| Compound | Symmetry | System | Theory | Remark | Result |
|---|---|---|---|---|---|
| CsBa5Ti17NbSb24 | Fmm2 | - | r2SCAN+rVV10 | - | magnetic moment 0.00 μB/atom |
| MgCdZn2Se4 | I-4 | - | HSE06 hybrid DFT | - | computed least direct gap 2.42 eV; computed band gap with spin-orbit coupling 2.28 eV |
| CuNbF8 | P-1 | - | r2SCAN+rVV10 | - | density 3.90 g/cm³; energy above competing phases 18 meV/atom; cohesive energy 4.48 eV/atom |
| MgIn2SnN4 | Pc | (010) surface | the study of adsorption in HSE06+D4 (starting from r2SCAN+rVV10's structures) | - | adsorption energy of S by HSE06+D4 -0.50 eV |
| ScNbF7 | P42nm | - | BEEF-vdW | - | formation energy -3.47 eV/atom |
| ZnNi9O4(OH)8F4 | P2/m | - | r2SCAN+U | - | shear modulus 46 GPa; Young's modulus 119 GPa |
| Hf5C3Bi2 | I4/mmm | - | r2SCAN meta-GGA | - | bulk modulus 61 GPa |
| BaAc2O4 | Pnma | - | r2SCAN meta-GGA | - | density 8.06 g/cm³; energy above competing phases 18 meV/atom; cohesive energy 6.25 eV/atom |
| UPtSn | F-43m | - | r2SCAN+rVV10 | - | density 12.54 g/cm³; energy above competing phases 12 meV/atom; cohesive energy 5.92 eV/atom |
| Cu3AuSn | P213 | - | r2SCAN meta-GGA | - | computed band gap 0.00 eV |
| Zr16N16H | P-6m2 | NM calculation | r2SCAN meta-GGA | - | formation energy -1.88 eV/atom |
| Zn3Ge2Se4S3 | C2221 | - | r2SCAN meta-GGA | - | shear modulus 24 GPa; Young's modulus 60 GPa |
| W7TcSi2 | Pmma | - | r2SCAN meta-GGA | with spin-orbit coupling | energy above competing phases 44 meV/atom |
| Ca3Co(SeO3)4 | I41/a | - | r2SCAN+U | - | shear modulus 15 GPa; Young's modulus 41 GPa |
| Ca3Th3F16 | P321 | (02-21) slab | r2SCAN+rVV10 | may be polar | surface energy 0.80 J/m2 |
| Hg3SeS2 | Cc | start: HSE06 | GW (G0W0 from HSE06) | - | computed band gap 0.24 eV |